MgSc₂Au₄Al (space group No. 166) by r2SCAN -> a-axis length 4.672 Å, lattice parameter c 22.80 Å